{"compound": "amorphous In-Zn oxide (In:Zn = 1:2)", "system": "Zn atom (bonded to 4 O; 2.76 Å from the defect) at an O vacancy holding one H (charge +1; as H on metal; the missing O was bonded to 1 In and 3 Zn; nearest metals Zn at 1.9 Å, Zn at 1.9 Å, In at 2.4 Å, Zn at 2.8 Å and In at 3.0 Å)", "method": "LAK on r²SCAN geometries", "remark": "such values missed their lab check; a learned potential made the glass; includes a lasting rearrangement of the glass", "nuclear quadrupole coupling constant C_Q of ⁶⁷Zn [MHz]": 19.6}